Simulation summary

the gas-phase dissociation InCl3(AsH3)⁺ (in loosely held pieces) → InCl2(AsH3)⁺ + Cl by ωB97M-V//ωB97X-D3(BJ) (remark: not checked against measurements; DFT may falsely share the charge between the ion's pieces) => 0 K dissociation energy 1.40 eV
β-Si3N4, substitutional scandium on the silicon site, total magnetization (μB): 1 for q = 0, 0 for q = -1 by DD-r2SCAN (remark: such barriers missed their lab check, and real ones can be far lower) => Marcus hole-capture barrier, q = -1 0.02 eV
β-Ga2O3 [C2/m], substitutional rhenium on the gallium site, lowest-energy configuration for each charge state by r2SCAN (remark: not checked against measurements) => V_rel (q = +1, E_F = VBM) 4.7 Å3, Ω_rel for q = +1 with E_F at the conduction-band minimum 12.0 Å3
amorphous ZrO2, one Ne atom, at one cell's lowest site, centred 2.37 Å from the nearest atom of the undisturbed glass, closest contact Ne to O 2.44 Å, at rest by r2SCAN+rVV10 (remark: a learned potential made the glass) => ω_harm of the guest (highest mode, fixed host) 250 cm^-1, 2nd largest harmonic wavenumber of the guest species with the host immobilized 180 cm^-1, harmonic vibrational frequency of the guest's 3rd highest mode with the glass atoms frozen 100 cm^-1
Ti [P63/mmc], substitutional P on the Ti site at the maximum of the generalized stacking fault energy (GSFE) curve for 1/3[-12-10] slip on the (10-10) plane by r2SCAN (remark: not checked against measurements; the reference site may not be converged; this method probably overstates the magnetism) => segregation energy at the site closest to the fault plane (negative = bound) 0.268 eV, segregation energy at the lowest-energy site near the fault (negative = bound) -0.468 eV
reaction 3 Mo(CO)6(g) + 1/2 Si2H6(g) → Mo3Si(s) + 18 CO(g) + 3/2 H2(g) by r2SCAN+rVV10//rev-vdW-DF2 (remark: this method missed its lab check, putting depositions too far uphill) => ΔE_el for the reaction 14.17 eV, Gibbs reaction energy at 200 °C, all gases at 1 bar each 2.42 eV, Gibbs reaction energy at 300 °C, all gases at 1 bar each 0.19 eV, Gibbs reaction energy at 400 °C, all gases at 1 bar each -2.01 eV
the gas-phase reaction Co(iPr-amd)2 + H2O → Co(OH)(iPr-amd) + HiPr-amd, iPr-amd: N,N'-diisopropylacetamidinato by PBE0-D3(BJ) (remark: not checked against measurements) => enthalpy of reaction at 298 K 69.0 kJ/mol, reaction entropy at 298 K and 1 bar 59 J/(mol K)
wurtzite AlN [P63mc], substitutional cobalt on the aluminum site by HSE06 (remark: less sure for a partly filled d or f shell; a charge may not be stable; the host's gap may be too narrow; this method missed its lab check) => E(−/2−) - E_VBM 5.52 eV, E_CBM - E(−/2−) 0.08 eV